Crystal; System; Method; Remark; Result
Ge(100)-(2×1):H, one H per surface dimer atom; reaction Ge-H* + Ti(NMe2)4 → Ge-NMe2* + TiH(NMe2)3 (ligand's swap with surface hydrogen), surface cell area 1.28 nm²; ωB97M-V//r2SCAN+rVV10; not checked against measurements; "adsorption energy before reaction (negative if bound) -0.77 eV; reaction energy (from the separated reactants to the separated products) 0.73 eV; reaction energy (from the separated reactants to the adsorbed products, before desorption) -0.07 eV; desorption energy of the gaseous product 0.80 eV"
Si(111) with a full layer of F, one on each top Si atom; "etch step (*Si)SiF3 + Br(g) → *Si• + SiBrF3(g) (Br• breaking the last Si-Si back bond; once the site has reacted with 2 F2), surface unit cell of 1.15 nm²"; r2SCAN+rVV10; "not checked against measurements; an adsorbed atom starts beneath the surface; without the halogen atom's spin-orbit coupling"; "adsorption energy before reaction (negative if bound) -0.13 eV; reaction energy (from the separated reactants to the separated products) -2.12 eV; reaction energy (from the separated reactants to the adsorbed products, before desorption) -2.54 eV"